Simulation summary

[HSE06] BaCuScSeS2 (Cmcm), (100) surface, ending in BaCuScSeS2 over BaCuScSeS2, from the bulk band edges: E_vac − E_CBM = 2.7 eV
[r2SCAN+rVV10] hexagonal Cl3 Mg1 Rb1(10-10) surface (P63/mmc, No. 194), Rb2Cl2-terminated, with 2 Cl beneath, from the bulk band edges: E_vac − E_CBM = 0.8 eV
[HSE06] glaserite-type K3YV2O8(0001) surface, terminated by a half-occupied layer of K, with O beneath, from the bulk band edges: E_vac − E_CBM = 2.1 eV
[HSE06] triclinic Ga2 Mg1 Se3 Te1(001) surface (P1, No. 1), terminated by a half-occupied layer of Ga, with Te beneath, from the bulk band edges: E_vac − E_CBM = 3.3 eV
[r2SCAN+rVV10] monoclinic As2 Se2 Te1(100) surface (C2/m, No. 12), Te-terminated, with As beneath, from the bulk band edges: E_vac − E_CBM = 4.3 eV
[HSE06] orthorhombic O7 Se1 Te2(100) surface (Pmn21, No. 31), terminated by O (out of TeO), with Te (out of TeO), O, SeO3, O, TeO, TeO and O beneath, from the bulk band edges: E_vac − E_CBM = 3.1 eV
[HSE06] tetragonal As4 Hg1 Mg1 Sn2(110) surface (I-4, No. 82), HgSnAs2-terminated, with MgSnAs2 beneath, from the bulk band edges: E_vac − E_CBM = 4.9 eV
[r2SCAN] Mg4CdS5 (P3m1), (10-10) surface, ending in Mg5S5 over Mg3Cd2S5, from the bulk band edges: E_vac − E_CBM = 3.6 eV